Calculated properties

crystal	system	functional	remark	Bader atomic charge q(O) in the electronic ground state [e]	atoms-in-molecules (AIM) charge on O with the core vacancy present and its charge counted [e]
fluorinated monoclinic HfO2(-111), with 18.3 F per nm²	surface O atom (bonded to 2 Hf; 3.5 Å below the adsorbate-free surface's top heavy atom) beside intact adsorbed AlMe2(OiPr), coverage 0.76 per nm²	r2SCAN on r2SCAN+rVV10 geometries	the surface is metastable, as it has a lower form; a bond of the surface opens	-1.19	-0.72